First-principles data

The reaction [C5H7O2]* + Ru(EtCp)2 → EtCp* + [C5H7O2]Ru(EtCp)* (Ru(EtCp)2 = bis(ethylcyclopentadienyl)ruthenium) at a full inhibitor layer of acetylacetone (enol) (bound by Hacac + OH* → C5H7O2* + H2O; 3.6 per nm²), less one molecule per cell, on OH-terminated amorphous Al2O3 (7.2 OH nm⁻²) (surface cell area 1.11 nm², p = 10 Pa) was studied in transition-state theory on HSE06-D3(BJ)//r2SCAN+rVV10 (remark: not checked against measurements; from a constrained structure, not a true saddle; one patch of a glass that a learned potential made; the slab has a lower form; with estimated vibrations), where its common logarithm of the forward reaction rate coefficient (per second, from the adsorbed state) at 250 °C equals -50.1.
The reaction [C2H3O2]* + HfCp(NMe2)3 → NMe2* + [C2H3O2]Hf(C5H5)(NMe2)2 (HfCp(NMe2)3 = (cyclopentadienyl)tris(dimethylamido)hafnium) at a full inhibitor layer of acetic acid (bound by AcOH + OH* → C2H3O2* + H2O; 3.4 per nm²), less one molecule per cell, on OH-terminated amorphous SiO2 (4.1 OH nm⁻²) (surface cell area 1.45 nm², p = 10 Pa) was studied in transition-state theory on ωB97M-V//r2SCAN+rVV10 (remark: not checked against measurements; an unconfirmed saddle; one patch of a glass that a learned potential made; the slab has a lower form; with estimated vibrations), where its common logarithm of the forward reaction rate coefficient (per second, from the adsorbed state) at 250 °C equals -0.9.
Within transition-state theory on ωB97M-V//r2SCAN+rVV10, the reaction [C6H4N3]* + Hf(NMe2)4 → NMe2* + [C6H4N3]Hf(NMe2)3 (Hf(NMe2)4 = tetrakis(dimethylamido)hafnium) at a full inhibitor layer of benzotriazole (bound by benzotriazole + NH2* → C6H4N3* + NH3; 3.4 per nm²), less one molecule per cell, on amorphous Si3N4 with 4.3 NH2 and 4.3 NH per nm² (1.16 nm² cell, gas at 10 Pa) (remark: not checked against measurements; from a constrained structure, not a true saddle; its edge-sharing tetrahedra may be unusually reactive; one patch of a glass that a learned potential made; the slab has a lower form; the top may be a constrained point on the way into the layer; with estimated vibrations) is found to have a common logarithm of the forward reaction rate coefficient (per second, from the adsorbed state) at 250 °C of -8.2.
The reaction [C4H4N]* + Hf(NMe2)4 → NMe2* + [C4H4N]Hf(NMe2)3 (Hf(NMe2)4 = tetrakis(dimethylamido)hafnium) at a full inhibitor layer of pyrrole (bound by pyrrole + OH* → C4H4N* + H2O; 3.3 per nm²) on OH-terminated amorphous HfO2 (6.7 OH nm⁻²) (surface cell area 1.19 nm², p = 10 Pa) was studied in transition-state theory on ωB97M-V//r2SCAN+rVV10 (remark: not checked against measurements; from a constrained structure, not a true saddle; one patch of a glass that a learned potential made; the constraint may raise the top; with estimated vibrations), where its common logarithm of the forward reaction rate coefficient (per second, from the adsorbed state) at 250 °C equals -5.4.
The reaction [C2H3O2]* + Ru(EtCp)2 → EtCp* + [C2H3O2]Ru(EtCp)* (Ru(EtCp)2 = bis(ethylcyclopentadienyl)ruthenium) at a full inhibitor layer of acetic acid (bound by AcOH + OH* → C2H3O2* + H2O; 5.6 per nm²), less one molecule per cell, on Cu2O(100) with 5.6 bridging OH per nm² (a model of copper's native oxide) (1.43 nm² cell, gas at 10 Pa) was studied in transition-state theory on optB88-vdW//r2SCAN+rVV10 (remark: not checked against measurements; from a constrained structure, not a true saddle; the constraint may raise the top; with estimated vibrations), where its common logarithm of the forward reaction rate coefficient (per second, from the adsorbed state) at 250 °C equals -20.6.
The reaction [C5H9O2]* + MoO2Cl2 → Cl* + [C5H9O2]MoO2Cl* at a full inhibitor layer of pivalic acid (bound by tBuCOOH → C5H9O2* + ½ H2; 3.9 per nm²), less one molecule per cell, on bare TiN(100) (1.78 nm² cell, gas at 10 Pa) was studied in transition-state theory on rev-vdW-DF2//r2SCAN+rVV10 (remark: not checked against measurements; a higher saddle may lie on the way; an unconfirmed saddle; other bonds change too; the adsorbed precursor is ionized, so this holds only at about one per cell; with estimated vibrations), where its common logarithm of the forward reaction rate coefficient (per second, from the adsorbed state) at 400 °C equals -6.1.
Within transition-state theory on optB88-vdW//r2SCAN+rVV10, the reaction Ru(dmbd)(CO)2* + H2 → RuH(CO)2(dmbd·H)* (and then RuC8H12O2 leaves to the gas) on a-TiO2 with 4.1 OH groups per nm² after chemisorption of Ru(DMBD)(CO)3 as Ru(DMBD)(CO)2* with loss of CO (surface cell area 1.46 nm², p = 10 Pa) (remark: not checked against measurements; a lower path may exist; one patch of a glass that a learned potential made; the saddle may be that of another motion) is found to have a common logarithm of the forward reaction rate coefficient (per second, from the adsorbed state) at 250 °C of 6.7.
Within transition-state theory on rev-vdW-DF2//r2SCAN+rVV10, the reaction MoCl5 → MoCl4* + Cl* at a full inhibitor layer of aniline (bound by aniline → C6H6N* + ½ H2; 2.0 per nm²), less one molecule per cell, on bare W(110) surface (surface cell area 1.48 nm², p = 10 Pa) (remark: not checked against measurements; with estimated vibrations) is found to have a common logarithm of the forward reaction rate coefficient (per second, from the adsorbed state) at 400 °C of 11.4.